Li₂TlAsS₄ (space group I4̄2m, tetragonal); r²SCAN+rVV10; calculated energy gap: 1.67 eV
Cu₂TeCl₆ (space group R3̄, rhombohedral); PET-MAD-S 1.6+D3(BJ) (machine-learned potential); wavenumber of the lowest-lying optical phonon at the Brillouin zone centre (negative if imaginary): 53.73 cm⁻¹